single CuInP2S6-type layer of CuYP2Se6, uniform polarization reversal at fixed lattice; DFT (r2SCAN) (remark: not checked against measurements); energy barrier for polarization switching: 60.92 meV per 10-atom cell